1. TS2 (aqueous Si–O cleavage by HF2⁻, Si(OH)F2-OSiH3 cluster model of SiO2), 1 further explicit water, etchant at 1 mol/L, associative path; at this point: Si-O breaks and H transfer: B3LYP-D4/C-PCM Si-O distance (bond to the leaving group) 2.227 Å, magnitude of the imaginary frequency 145 cm-1
2. activated complex in the gas-phase reaction between CH3CH2OH and SiH(NH2)3 yielding H2 and Si(NH2)3(OCH2CH3), singlet path; second reactant: a molecular model of a hydride on nitride; surface modeled: silicon nitride: ωB97X-D3(BJ) Si-O distance (forming bond) 1.87 Å, Si-O Mayer bond order (forming bond) 0.61